GaNb4Te8 (space group R3m) by r2SCAN+rVV10 → conduction-band density-of-states effective mass 1.6 m₀, electron effective density of states (Nc) at 300 K 5.1e+19 cm^-3, E(next same-spin CB) − E(lowest CB) 0.23 eV, energy separation to the opposite-spin conduction band minimum 0.16 eV, m_h* 3.2 m₀, hole density-of-states effective mass 4.3 m₀
BaSmCuS3 (space group Cmcm) by r2SCAN shifted to the HSE06 gap → n_a(589 nm) 2.61, b-axis refractive index at 589 nm 2.51, refractive index n_c at 589 nm 2.60
Hf5Ge3B (space group P63/mcm) by DFT (r2SCAN) → hafnium 5d occupation number per atom 3.1, Hf 5d-band center vs. E_F (occupied states) -2.39 eV, germanium 4s occupation number per atom 1.3, Ge 4s-band center vs. E_F (occupied states) -9.13 eV, germanium 4p occupation number per atom 3.0, Ge 4p-band center vs. E_F (occupied states) -3.08 eV
BaGeS3 (space group C2/m) by r2SCAN+rVV10 → bulk modulus B_0 36 GPa
La3CoSn3 (space group C2/m) by DFT (r2SCAN) → shortest Co–Sn bond length 2.69 Å, d_NN(Sn–Sn) 3.04 Å, shortest La–Sn bond length 3.24 Å, shortest La–Co bond length 3.25 Å
Ca2Au7Zn (space group P-4m2) by DFT (r2SCAN) → elastic constant C11 95.3 GPa, elastic constant C12 87.9 GPa, elastic constant C13 82.5 GPa, elastic constant C33 155 GPa, elastic constant C44 3.1 GPa, elastic constant C66 34.6 GPa
CaAu9Al2 (space group I41/amd) by DFT (r2SCAN) → avg. Bader vol. (Ca) 14.6 Å^3, avg. Bader vol. (Au) 21.6 Å^3, avg. Bader vol. (Al) 6.8 Å^3
Mg14TiVO16 (space group Pmmm) by r2SCAN+U → largest on-site spin moment (sphere-integrated) 2.18 μ_B